DFT results

Nb2CBi2 (P-3m1); DFT (r2SCAN); net magnetic moment 0.00 μB per atom
alpha-Rh2As; B3LYP; net magnetic moment 0.00 μB per atom
thallium indium aluminum sulfide Tl4In3AlS8 (P6_3/mmc); r²SCAN+rVV10; net magnetic moment 0.00 μB per atom
MgNiIr5CdB2 (Cmmm); DFT (r2SCAN); net magnetic moment 0.00 μB per atom